Calculated properties

With PET-OMat-S (machine-learned potential), we obtain for manganese rhodium tungsten oxide (MnRh₂WO₈) (Cmmm, No. 65) (-2.4% equibiaxial strain in (100)) an energy relative to the unstrained cell of 19.64 meV/atom and a mean in-plane stress, positive in tension of -11.74 GPa.